Calculated properties

gaseous GaFI2 by rev-vdW-DF2//r2SCAN+rVV10 (remark: only r2SCAN+rVV10 has a lab check's verdict) -> ΔE_dim per dimer, negative when the dimer is bound -1.31 eV
gaseous AlF(CH3)2 by HSE06-D3(BJ)//r2SCAN+rVV10 (remark: only r2SCAN+rVV10 has a lab check's verdict) -> ΔE_dim per dimer, negative when the dimer is bound -1.92 eV
gaseous InF2Br by r2SCAN+rVV10 -> ΔE_dim per dimer, negative when the dimer is bound -2.17 eV